{"formula": "WSi2", "sg": "I4/mmm", "case": "free-standing 0.59 nm thick (101) film, 6 atomic layers, both faces Si-terminated and cut 0.99 Å above the next W layer, 300 K, current along [010]", "xc": "PBEsol + non-self-consistent spin-orbit coupling on rescaled r2SCAN geometries", "remark": "not checked against measurements", "ballistic conductance per width [G₀/nm]": 6.40, "ballistic conductance per cross-sectional area [×10¹⁵ S/m²]": 0.835, "ratio to the bulk's ballistic conductance per area": 6.36, "ratio to the bulk's conductivity (at the same constant relaxation time)": 3.23}
{"formula": "wurtzite AlN", "case": "Ge replacing N (Ge_N), charge +1, spin 1, about Cs symmetry, nucleus: N with 4 Al at 1.86 to 1.90 Å, 3.05 Å from the atom with the most spin, mean of 2 alike", "xc": "DFT-HSE06", "isotropic ¹⁴N hyperfine coupling a [MHz]": 8.33, "axial ¹⁴N hyperfine coupling b (A∥ = a + 2b) [MHz]": 2.23, "quadrupole coupling eQVzz/h of ¹⁴N [MHz]": 0.29, "field-gradient asymmetry η": 0.54, "net spin on the atom (in its Voronoi cell) [electrons]": 0.087, "net s spin on the atom (in its PAW sphere) [electrons]": 0.007}
{"formula": "interstitial In in borosilicate glass at 4 B : 15 Si", "case": "charge +3, Fermi level at mid-gap, mean over cells' lowest sites", "xc": "PBEsol on r2SCAN geometries", "remark": "not checked against measurements; the glass is a bond-switching model", "solution energy (against bulk In) [eV]": 7.41, "solution energy (against a free In atom) [eV]": 4.69}
{"formula": "the reaction Al(CH3)3Cl* + MoO2Cl* → Al(CH3)2Cl* + MoO2(CH3)Cl* on Mo(111)", "xc": "RPBE//rev-vdW-DF2", "remark": "this method puts whole depositions too far uphill", "reaction energy (each species adsorbed separately) [eV]": -0.95}
{"formula": "clean (0001) face of Al2O3 in the alpha phase", "case": "C atom (bonded to 2 H and 2 C; one of 2 alike) of intact adsorbed Ru(EtCp)2, coverage 0.73 per nm²", "xc": "PBEsol ΔSCF on r2SCAN+rVV10 geometries", "remark": "not checked against measurements", "core-level C 1s binding-energy shift (relative to C bonded to 2 H and 2 C in gaseous Ru(EtCp)2) [eV]": -0.07}
{"formula": "an isolated pair of neutral Ne atoms", "case": "lowest electronic state found", "xc": "scalar-relativistic r2SCAN", "energy of the next electron configuration found above the lowest (0.45 Å apart) [eV]": 0.15, "energy of the next electron configuration found above the lowest (0.5 Å apart) [eV]": 0.32, "energy of the next electron configuration found above the lowest (0.6 Å apart) [eV]": 0.60, "energy of the next electron configuration found above the lowest (0.7 Å apart) [eV]": 0.84, "energy of the next electron configuration found above the lowest (1 Å apart) [eV]": 0.10}
{"formula": "AlOs", "sg": "Pm-3m, cubic", "case": "Al interstitial (Al_i), Al-Al dumbbell on Al's site, oriented about ⟨110⟩", "xc": "r2SCAN + dilute-defect thermodynamics with r2SCAN vibrations", "remark": "not checked against measurements; uses lower magnetic states in which it wasn't relaxed", "log10 of the equilibrium concentration per lattice site at 400 °C (stoichiometric crystal)": -40.5, "log10 of the equilibrium concentration per lattice site at 400 °C (0.2 at.% excess Al)": -38.6, "log10 of the equilibrium concentration per lattice site at 400 °C (0.2 at.% excess Os)": -42.3}
{"formula": "clean Cu(100) single-crystal surface", "case": "ordered monolayer of the thiol C11H24S (R-SH → RS* + ½ H2, R = undecyl), 5.26 molecules per nm², 2 per cell", "xc": "optB88-vdW on rev-vdW-DF2 geometries", "remark": "this kind of calculation missed its lab check; without the metal adatoms that real thiolates bind; such changes were mostly too negative; noisy by about 0.05 eV", "change in work function on coating [eV]": -1.57}
{"formula": "aqueous cleavage of the Si-O bond of Si(OH)-O at a corner of the cage Si4O6, whose other corners bear H (a cluster model of SiO2) by OH⁻", "case": "3 further explicit waters, etchant at 1 mol/L, associative path", "xc": "ωB97M-V/SMD//B3LYP-D4", "remark": "this method missed its lab check", "electronic energy of the reactant complex relative to the separated reactants [kJ/mol]": -109.1, "electronic energy of the first transition state relative to the separated reactants (Si-O forms and 2 H transfers) [kJ/mol]": -42.4, "electronic energy of the intermediate relative to the separated reactants (adduct) [kJ/mol]": -109.5, "electronic energy of the second transition state relative to the separated reactants (Si-O breaks) [kJ/mol]": -100.1, "electronic energy of the product complex relative to the separated reactants [kJ/mol]": -161.9}
{"formula": "polar orthorhombic ZrO2(001) thin film (space group Pca2_1) with silicon-terminated CoSi2(001) top and bottom electrodes shorted together", "case": "8 cation planes thick, fluorite-type CoSi2 strained to fit the film, abrupt single-domain model, polarization counted from cubic fluorite", "xc": "self-consistent HSE06 on r2SCAN+rVV10 geometries", "remark": "not checked against measurements; a hybrid is unreliable in the metal", "out-of-plane electric field in the film (negative if it opposes the polarization) [MV/cm]": 0.0}
{"formula": "ferroelectric orthorhombic HfO2", "case": "Mg-Si pair (Mg_Hf–Si_Hf), in its lowest form at each charge", "xc": "DFT-HSE06", "remark": "the supercell may bias an open shell's anisotropy; its two charges lie on unlike sites or axes; it may have changed its form; not checked against measurements", "transition level above the valence band top at +2% biaxial strain in the (001) plane (-2/-3) [eV]": 4.918}
{"formula": "monoclinic ZrO2", "sg": "P21/c", "case": "vacancy of Zr, net spin 0 μB at charge 0 and 1 μB at charge -1", "xc": "DD-r2SCAN", "remark": "a lower electronic state was found; from an extrapolated curve; such values missed their lab check", "relaxation energy (charge -1, from the geometry of charge 0) [eV]": 4.38}
{"formula": "amorphous In-Zn oxide (In:Zn = 1:3)", "case": "O atom (bonded to 1 In and 3 Zn; 2.76 Å from the defect) at interstitial H (charge -1; as H on metal; nearest metals Zn at 1.6 Å, Zn at 1.8 Å, In at 2.2 Å, Zn at 2.6 Å and Zn at 3.4 Å)", "xc": "DFT-r2SCAN", "remark": "not checked against measurements; a learned potential made the glass; usually not the lowest form at this charge; includes a lasting rearrangement of the glass; without the cell's charged background, about 0.2 eV higher per unit of positive charge; with the core hole its sign may differ", "initial-state O 1s binding-energy shift (relative to its element's mean in the defect-free film) [eV]": -0.35, "initial-state O 1s binding-energy shift (relative to the same atom without the defect) [eV]": 0.06}
{"formula": "conversion of adsorbed AlCl2 and adsorbed CuI into adsorbed AlCl2I and adsorbed Cu on Al-terminated θ-CuAl2(001)", "xc": "harmonic transition-state theory on optB88-vdW//rev-vdW-DF2", "remark": "the same calculation in rev-vdW-DF2 missed its lab check on barriers; the surface itself rearranges; the saddle is only one stage's, and another may be higher; DFT didn't follow the whole path", "log10 of the backward rate constant in s⁻¹ (300 °C, per site at unit coverages)": 9.0}
{"formula": "Al(NMe2)3 adsorbed on TiN(111), with a full layer of NH in the places of the next N", "case": "coverage 1.08 per nm², intact", "xc": "r2SCAN+rVV10", "remark": "an idealized termination", "shortest bond from adsorbate Al to surface N [Å]": 1.96, "shortest hydrogen bond (N-H···N, from the surface's H to the acceptor) [Å]": 1.72, "largest change in Al-N bond length on adsorption [Å]": 0.109, "largest change in C-N bond length on adsorption [Å]": 0.012}
{"formula": "β-Ga2O3", "case": "interstitial F (F_i), charge -1, no free-carrier scattering, 1e20 defects/cm³, averaged over directions", "xc": "PBEsol (partly with r2SCAN force constants) + T-matrix and Boltzmann transport", "remark": "the same calculation in r2SCAN missed its lab check on dopants that give free carriers; the defect's scattering is probably a little low; probably a little high, from the phonon mesh", "reduction of the lattice thermal conductivity at 300 K [%]": 13, "added thermal resistivity at 300 K [m K/kW]": 9.1}
{"formula": "SiO2(101) (α-cristobalite, single SiOH: 4.9 nm⁻²)", "case": "surface O atom (bonded to H and Si, and to Hf of the adsorbate; 0.1 Å above the adsorbate-free surface's top heavy atom) beside the adsorbed product of the step O-H* + Hf(NEtMe)4 → O-Hf(NEtMe)3* + HNEtMe, coverage 0.61 per nm²", "xc": "r2SCAN on r2SCAN+rVV10 geometries", "remark": "the product may have lower forms", "Bader charge of O (ground state) [e]": -1.47, "Bader charge of O (with the core hole, counting its charge) [e]": -1.05}
{"formula": "surface step CoCl2* + SiCl3* → CoCl* + SiCl4* on the silicon-terminated (111) face of CoSi2", "xc": "rev-vdW-DF2", "remark": "this method puts whole depositions too far uphill", "reaction energy (each species adsorbed separately) [eV]": 0.81}
{"formula": "cubic In2O3", "case": "migration of the Zr_In–V_In pair, path: the lowest for long-range travel, charge -2", "xc": "DFT-HSE06", "remark": "a rival form or path lies close; not checked against measurements", "migration volume (positive if pressure raises the barrier) [Å³]": -1.8, "slope of the migration barrier with tensile biaxial strain in the (001) plane (minimum over orientations) [meV/%]": -132, "slope of the migration barrier with tensile biaxial strain in the (001) plane (maximum over orientations) [meV/%]": 131, "slope of the migration barrier with tensile strain under uniaxial stress along [110] (minimum over orientations) [meV/%]": -73, "slope of the migration barrier with tensile strain under uniaxial stress along [110] (maximum over orientations) [meV/%]": 108}
{"formula": "Rh(211) with adsorbed cyclo-CH2CH2CH2CH2CH2", "xc": "rev-vdW-DF2", "remark": "this method missed its lab check on binding energies", "harmonic free energy of adsorption at 10 Pa (200 °C) [eV]": 0.46, "harmonic free energy of adsorption at 10 Pa (300 °C) [eV]": 0.70, "harmonic free energy of adsorption at 10 Pa (400 °C) [eV]": 0.94}
{"formula": "CH2CC(a) → CHCC(a) + H(a) step on the C49-TiSi2(021) slab terminated by Si (bulk cell with a < c < b)", "xc": "RPBE//rev-vdW-DF2", "remark": "not checked against measurements", "reaction energy (each species adsorbed separately) [eV]": -0.06}
{"formula": "oxygen vacancy in amorphous In–Ga–Zn–O (In:Ga:Zn = 3:2:1)", "case": "174-atom sample no. 4, Fermi level at the conduction band minimum, against ½O2", "xc": "DFT-r2SCAN", "remark": "a learned potential made the glass; not checked against measurements", "formation energy at the most stable site (charge +2) [eV]": 1.58, "formation energy at the most stable site (charge 0) [eV]": 2.75}
{"formula": "uncovered (0001) face of ruthenium", "case": "C atom (bonded to 3 H and Al, and to Ru of the surface; one of 2 alike) of intact adsorbed AlMe2Cl, coverage 0.99 per nm²", "xc": "r2SCAN on r2SCAN+rVV10 geometries", "remark": "at best metastable, as a reacted form is lower", "Bader charge of C (ground state) [e]": -0.71, "Bader charge of C (with the core hole, counting its charge) [e]": -1.38, "adsorbate's gain of Bader electrons with the core hole (which overstates the charge transfer)": 0.53}
{"formula": "N occupying the oxygen site in a-InGaZnO4", "case": "at an O site originally bonded to In at 2.06 Å, Zn at 2.16 Å, In at 2.21 Å, In at 2.24 Å, Fermi level at the conduction band minimum, against ½N2 and ½O2", "xc": "DFT-HSE06", "remark": "a learned potential made the glass; not checked against measurements, and a related check on crystals missed; one site in one model; includes a lasting rearrangement of the glass", "formation energy (charge -1) [eV]": 3.74}